First-principles data

| Crystal | Space group | System | Theory | Remark | Result | experiment |
|---|---|---|---|---|---|---|
| (010)-oriented ordered Ge0.5Si0.5O2 surface | Cmmm | 12.3 Å thick layer | HSE06@PBE | - | ionization energy 9.13 eV | - |
| ordered Al0.75Ga0.25P | P-43m | - | PBEsol | - | volume 20.4 Å³/atom | - |
| Ge1 Hf1 N8 Si4 | I-4 | - | PBEsol | - | mean electronic relative permittivity 5.515; long-wavelength refractive index (mean over directions) 2.348; birefringence (extraordinary less ordinary index) 0.002 | - |
| Hf1 S1 Se1 | - | 2D slab | PBE | doubtful | electron affinity 5.10 eV | - |
| Co2 Ni2 Si7 W1 | R3m | - | PET-OMat-S (machine-learned potential) | - | bulk modulus 158 GPa | - |
| (111)-oriented Cu surface | Fm-3m | 22.7 Å thick layer | PET-OMat-S (machine-learned potential) | - | surface energy 1.42 J/m2 | Cu (Fm-3m): mean surface energy 1.7 J/m² (solid-vapor) |
| Al2 Bi1 Ni12 Sb1 | Fmm2 | Ga dopant on an Al site, site fraction 1/4 | rev-vdW-DF2 | - | density of states within about 0.4 eV of the Fermi level 0.809 states/eV per atom | - |
| In4Ga4P2Sb3As3 | C2 | - | PET-OMat-S (machine-learned potential) | - | bulk modulus 50 GPa | - |